Q: What does GGA-PBEsol give for tetragonal KGaGeS<sub>4</sub> (I-4)?
A: The C<sub>33</sub> is 28.94 GPa, the C<sub>44</sub> is 10.88 GPa, the ν<sub>VRH</sub> is 0.265, the aggregate compressional wave velocity V<sub>P</sub> is 3.735 km s⁻¹, the polycrystalline shear wave velocity is 2.113 km s⁻¹ and the Debye temperature from elastic constants is 237.8 K.

Task: estimate the GGA-PBEsol result for CaTiCu2Ge (I-4m2).
Answer: C<sub>33</sub> 133.2 GPa, C<sub>44</sub> 46.62 GPa, direction-averaged Drude plasma frequency 2.552 eV, basal-plane Drude plasma energy ħω_p 2.996 eV, c-axis Drude plasma frequency 1.258 eV and bulk resistivity × MFP, directional mean 24.51 10⁻¹⁶ Ω m²

Task: estimate the GGA-PBEsol result for Zr5TaC2N4 (P-6m2).
Answer: C<sub>33</sub> 555.4 GPa, C<sub>44</sub> 124.0 GPa, ν<sub>VRH</sub> 0.250, aggregate compressional wave velocity V<sub>P</sub> 7.507 km s⁻¹, polycrystalline shear wave velocity 4.334 km s⁻¹ and Debye temperature from elastic constants 628.7 K

Q: What does GGA-PBEsol give for Zr3PtAl3Ge2 (P-62m)?
A: The C<sub>33</sub> is 218.1 GPa, the C<sub>44</sub> is 74.28 GPa, the ν<sub>VRH</sub> is 0.352, the aggregate compressional wave velocity V<sub>P</sub> is 5.119 km s⁻¹, the polycrystalline shear wave velocity is 2.447 km s⁻¹ and the Debye temperature from elastic constants is 317.0 K.

Q: What does LDA give for tetragonal AgAuSn<sub>2</sub> (P4/mmm)?
A: The C<sub>33</sub> is 118.0 GPa, the C<sub>44</sub> is 6.32 GPa, the ν<sub>VRH</sub> is 0.478, the aggregate compressional wave velocity V<sub>P</sub> is 2.981 km s⁻¹, the polycrystalline shear wave velocity is 0.616 km s⁻¹ and the Debye temperature from elastic constants is 76.66 K.

Q: What does HSE06 give for trigonal Zr<sub>4</sub>Sn<sub>2</sub>CN (P-3m1)?
A: The C<sub>33</sub> is 262.8 GPa, the C<sub>44</sub> is 96.60 GPa, the ν<sub>VRH</sub> is 0.253, the aggregate compressional wave velocity V<sub>P</sub> is 5.926 km s⁻¹, the polycrystalline shear wave velocity is 3.407 km s⁻¹ and the Debye temperature from elastic constants is 434.1 K.

Q: What does GGA-PBEsol give for trigonal ZrNiZnAl (P-3m1)?
A: The C<sub>33</sub> is 221.9 GPa, the C<sub>44</sub> is 66.70 GPa, the ν<sub>VRH</sub> is 0.283, the aggregate compressional wave velocity V<sub>P</sub> is 5.797 km s⁻¹, the polycrystalline shear wave velocity is 3.191 km s⁻¹ and the Debye temperature from elastic constants is 426.5 K.

Q: What does GGA-PBEsol give for tetragonal ordered Rb<sub>2</sub>Se<sub>0.5</sub>Te<sub>0.5</sub> (P4/mmm)?
A: The C<sub>33</sub> is 24.22 GPa, the C<sub>44</sub> is 5.67 GPa, the ν<sub>VRH</sub> is 0.304, the aggregate compressional wave velocity V<sub>P</sub> is 2.599 km s⁻¹, the polycrystalline shear wave velocity is 1.379 km s⁻¹ and the Debye temperature from elastic constants is 128.1 K.

Task: estimate the rVV10 result for trigonal ordered PdSe<sub>0.5</sub>S<sub>1.5</sub> (P-3m1).
Answer: C<sub>33</sub> 56.23 GPa, C<sub>44</sub> 23.41 GPa, highest Γ-point phonon frequency of the simulation cell 307.3 cm-1, ΔH<sub>mix</sub> relative to PdSe<sub>2</sub> (P-3m1) and PdS<sub>2</sub> (P-3m1) 0.235 meV per atom and ν<sub>VRH</sub> 0.293

Task: estimate the GGA-PBEsol result for tetragonal BaMgAu<sub>2</sub>Zn (I-4m2).
Answer: C<sub>33</sub> 79.72 GPa, C<sub>44</sub> 25.83 GPa, direction-averaged Drude plasma frequency 4.657 eV, basal-plane Drude plasma energy ħω_p 4.962 eV, c-axis Drude plasma frequency 3.978 eV and bulk resistivity × MFP, directional mean 16.64 10⁻¹⁶ Ω m²

Q: What does GGA-PBEsol give for tetragonal YRh<sub>2</sub>PtB (P4/mmm)?
A: The C<sub>33</sub> is 390.5 GPa, the C<sub>44</sub> is 59.34 GPa, the ν<sub>VRH</sub> is 0.317, the aggregate compressional wave velocity V<sub>P</sub> is 5.280 km s⁻¹, the polycrystalline shear wave velocity is 2.736 km s⁻¹ and the Debye temperature from elastic constants is 372.7 K.

Q: What does LDA give for tetragonal K<sub>2</sub>Ca<sub>2</sub>BiAs (P4mm)?
A: The C<sub>33</sub> is 37.46 GPa, the C<sub>44</sub> is 6.41 GPa, the ν<sub>VRH</sub> is 0.291, the aggregate compressional wave velocity V<sub>P</sub> is 3.191 km s⁻¹, the polycrystalline shear wave velocity is 1.731 km s⁻¹ and the Debye temperature from elastic constants is 176.7 K.